DFT results

Calculations on AuTaS2 (P-6m2) with DFT (r2SCAN) yield a compression modulus of 122 GPa.
Calculations on As12 Rh4 Sr1 (Im-3, #204) with DFT (r2SCAN) yield a compression modulus of 119 GPa.
With DFT (r2SCAN), we obtain for the (130) Al3 La2 Pd4 surface (Cmce, #64) a surface energy σ of 1.17 J/m^2.
Calculations on the (131) Ga1 Ge1 Hf1 surface (Cmcm, #63) with DFT (r2SCAN) yield an E<sub>ad</sub> (intact H<sub>2</sub>, r2SCAN) of -0.46 eV.
Calculations on Dy4 Ge1 Se3 (I4/mmm, #139) with DFT (r2SCAN) yield an atomic volume of 24.1 A^3/atom.
Calculations on Hf1 Pt1 Zn2 (F-43m, #216) with DFT (r2SCAN) yield a ΔE<sub>f</sub> of -0.61 eV per atom.
With DFT (r2SCAN), we obtain for interstitial N in V2SiO7 (Pa-3) (remark: with one O atom pushed out of its site, with the framework broken) a binding energy for single-N insertion of -3.09 eV.
With r²SCAN+rVV10, we obtain for the (10-14) In1 Na1 Se2 surface (R-3m, #166) a surface energy σ of 0.39 J/m^2.